First-principles data

the reaction Rh(EtCp)(cod)* → Rh(cod)* + (EtCp)* on Rh(111) precovered with 10.2 H per nm², 1.57 nm² cell, cod: 1,5-cyclooctadiene by harmonic transition-state theory on r2SCAN+rVV10//rev-vdW-DF2 (remark: the same calculation in rev-vdW-DF2 missed its lab check on clean surfaces' barriers; the path may rise further; any barrier to entering the layer is left out; only an estimate, as no saddle converged; the slab's lower magnetic state isn't used; may be too fast, as any rise to the separated fragments isn't counted) -> log10 of the probability of reaction per impinging gas molecule at 300 °C, provided the layer does not block it 0.0
reaction Ru(chd)(CO)3* → Ru(CO)3* + chd* on Ru(10-15) precovered with 5.9 CO per nm², 1.69 nm² cell, chd: 1,3-cyclohexadiene by harmonic transition-state theory on rev-vdW-DF2 (remark: this method missed its lab check on clean surfaces' barriers; the barrier may be far too high, as the path may not begin at the reactant's lowest pose; any barrier to entering the layer is left out; may be too fast, as any rise to the separated fragments isn't counted; DFT didn't follow the whole path) -> log10 of the probability of reaction per impinging gas molecule at 300 °C, provided the layer does not block it 0.0